{"formula": "thallous chloride (TlCl)", "sg": "Fm-3m", "case": "(001) slab, 13.1 Å thick film", "xc": "PBE0@PBE", "ionization potential (IP) [eV]": 6.61}
{"formula": "MgO2Zn(11-20)", "sg": "R3m", "case": "6.5 Å thick film", "xc": "PBE+D3(BJ)", "electron affinity [eV]": 3.08}